{"formula": "wurtzite ZnO", "case": "point defect Sn_Zn, charge +1, spin 1/2, about C3v symmetry, nucleus: Zn with 4 O at 1.94 to 2.05 Å, 3.29 Å from the atom with the most spin, mean of 3 alike", "xc": "DD-PBE0 on HSE06 geometries", "remark": "probably depends on the cell's size", "CQ(⁶⁷Zn) [MHz]": 18.0, "local spin population from Voronoi analysis [electrons]": 0.010}